Simulation summary

We ran GGA-PBEsol on the (100) Cs2CaClI3 surface (space group Immm) (10.7 Å thick) and found that its electron affinity χ is 1.66 eV. We ran HISS on the neutral titanium vacancy in TiNi2Al (space group P6_3/mmc) (32 atoms per supercell) and found that its DOS within ~0.4 eV of E_F is 0.495 states/eV per atom. When the (110) Ta5W3 surface (space group P4/mmm) (11.4 Å thick) is calculated with TASK, the work function is 4.61 eV. We ran r²SCAN on the neutral platinum vacancy in WPtCu (space group P4/nmm) (54 atoms per supercell) and found that its DOS within ~0.4 eV of E_F is 0.403 states/eV per atom. When a neutral Zr-on-Hf antisite in HfZrSe3Te (space group C2/m) (36-atom cell, from the pure elements) is calculated with GGA-PBEsol (remark: doubtful: it includes the strain energy of another functional's geometry), the formation enthalpy is -0.03 eV. When substitutional indium on the germanium site in Na2Ga2GeSe6 (space group Fdd2) (on 1 of 4 sublattice sites) is calculated with DD-r²SCANH, the calculated HOMO-LUMO gap is 0.000 eV and the largest single-site spin moment (m_max) is 0.173 Bohr magnetons. When a neutral native indium interstitial in ordered In0.5Al0.5As0.375Sb0.625 (space group Cm) (32 atoms per supercell) is calculated with r²SCAN+rVV10, the calculated widest DOS gap near the Fermi level E_F is 0.218 eV and the calculated HOMO-LUMO gap is 0.000 eV. We ran r²SCAN on substitutional rhenium on the lutetium site in M-type LuTaO4 (with 25% rhenium) (remark: doubtful: the result may have an error that comes from the set-up or the analysis) and found that its largest single-site spin moment (m_max) is 1.208 Bohr magnetons. We ran SOGGA11 on a neutral argon interstitial in HfPt4In (space group P2_1/m) (24-atom simulation cell, with respect to the elemental phases) (remark: doubtful: it includes the strain energy of another functional's geometry) and found that its formation enthalpy is 7.54 eV. When ordered CuAlS0.5Te1.5 (space group C2) is calculated with MACE-MPA-0 (machine-learned potential), the Voigt–Reuss–Hill shear modulus is 23.44 GPa, the VRH Young's modulus is 61.38 GPa, the Poisson's ratio (Voigt–Reuss–Hill average) is 0.309, the speed of sound (longitudinal, polycrystalline) is 4.200 km s⁻¹, the aggregate shear-wave velocity V_S is 2.207 km s⁻¹ and the elastic-constant Debye temperature T_D is 249.0 K. We ran GGA-PBEsol on substitutional niobium on the hafnium site (6-fold site) in Ti2Ni-type Hf2Rh (on 1 of 16 sublattice sites) and found that its substitution energy E_sub is 0.66 eV. When Rb2MnHgCl6 (space group I4/mmm) is calculated with r²SCAN (remark: not the ground state), the calculated widest DOS gap near the Fermi level E_F is 0.461 eV and the calculated HOMO-LUMO gap is 0.461 eV. When substitutional gold on the platinum site in SrPt4Ge12 (space group Im-3) (with 12.5% gold) is calculated with r²SCAN+SOC, the DOS within ~0.4 eV of E_F is 0.456 states/eV per atom. We ran r²SCAN+D3(BJ) on substitutional antimony on the tellurium site in HfVS2Te2 (space group P2/m) (on 1 of 8 sublattice sites) and found that its DOS within ~0.4 eV of E_F is 0.460 states/eV per atom, its DOS spin polarization near E_F is 52.72 %, its total magnetization of the cell is 5.475 Bohr magnetons and its largest single-site spin moment (m_max) is 1.537 Bohr magnetons. We ran GGA-PBEsol on Cu substituting for Hg in Ag2HgGeSe2Te2 (space group C2) (1 in 4) (remark: doubtful: it includes the strain energy of another functional's geometry) and found that its substitution energy E_sub is 0.42 eV. We ran r²SCAN+D3(BJ)-ATM on the (010) surface of Ga2AlAsSe3 (space group Cm) (5.8 Å film) (remark: doubtful: the cell's symmetry or starting geometry may have kept it from a lower structure) and found that its electron affinity χ is 4.35 eV. When the (10-10) Mg3Pd2Ag3 surface (space group P-62m) (18.8 Å thick) is calculated with optB88-vdW, the work function is 4.24 eV. We ran HSE on a sheet of NbMo2Se4Te2 (remark: doubtful: the cell's symmetry or starting geometry may have kept it from a lower structure) and found that its work function is 5.31 eV. We ran HISS on Ga substituting for Sn in Ti3Sn (space group Pm-3m) (1 in 8) and found that its DOS within ~0.4 eV of E_F is 0.780 states/eV per atom. We ran r²SCAN on Cd substituting for Mg (site 4 of 7) in Mg14YSn (space group Amm2) (1 in 42) and found that its substitution energy E_sub is -0.33 eV. When the (110) MgRhCoSi surface (space group F-43m) (6.2 Å thick) is calculated with r²SCAN, the average distance from each atom to its closest neighbor is 2.451 Å, the film thickness measured between the outermost atomic centers is 5.094 Å and the shortest interatomic contact is 2.356 Å. We ran SevenNet-0 (machine-learned potential) on MgSbSe2Br (space group C2/m) and found that its Voigt–Reuss–Hill shear modulus is 9.28 GPa, its VRH Young's modulus is 23.65 GPa, its Poisson's ratio (Voigt–Reuss–Hill average) is 0.274, its speed of sound (longitudinal, polycrystalline) is 2.569 km s⁻¹, its aggregate shear-wave velocity V_S is 1.433 km s⁻¹ and its elastic-constant Debye temperature T_D is 156.1 K. When a neutral Ta-on-Zr antisite in Hf3Zr3TaN8 (space group R-3m) (30-atom cell, from the pure elements) is calculated with r²SCAN, the formation enthalpy is 1.90 eV. We ran BEEF-vdW on the (100) Pt4Cu3Sn surface (space group I4/mmm) (10.0 Å thick) and found that its work function is 5.05 eV. We ran SCAN+rVV10 on the (100) Ag2TeI4 surface (space group I4/m) (12.0 Å thick) (remark: doubtful: it includes the strain energy of another functional's geometry) and found that its surface energy is 0.28 J m⁻². When substitutional niobium on the titanium site in TiSnS2Se2 (space group P-3m1) (on 1 of 4 sublattice sites) is calculated with MS1 (remark: doubtful), the total magnetization of the cell is 0.999 Bohr magnetons and the largest single-site spin moment (m_max) is 0.516 Bohr magnetons. When Mg6InGa5 (space group C2/m) is calculated with HSE12s, the DOS within ~0.4 eV of E_F is 0.307 states/eV per atom. We ran PBEsol+DMFT on a neutral Y interstitial in Y4FeGa12 (space group Im-3m) (34-atom cell) and found that its largest persistent d-electron local moment in the paramagnet is 0.644 Bohr magnetons and its instantaneous d-shell moment (maximum over sites) is 1.827 Bohr magnetons. When the (10-10) surface of CrNi5 (space group P-62m) (7.4 Å film) is calculated with r²SCAN, the DOS within ~0.2 eV of E_F is 0.835 states/eV per atom, the DOS spin polarization near E_F is -41.83 % and the largest single-site spin moment (m_max) is 2.714 Bohr magnetons. When Ta substituting for Hf (4-fold site) in Hf2Ti6C5 (space group Cm) (1 in 4) is calculated with HSE, the DOS within ~0.4 eV of E_F is 0.320 states/eV per atom. We ran GGA-PBEsol on the (11-20) SrPtSb surface (space group P-6m2) (6.8 Å thick) and found that its work function is 3.82 eV. When In2Al9GeAs2Sb10 (space group P3m1) (middle dopant pair) is calculated with MACE-MPA-0 (machine-learned potential) (remark: doubtful: the cell, or its vacuum, may be too small for this result), the binding energy E_b of the defect pair (negative for attraction) is 0.036 eV.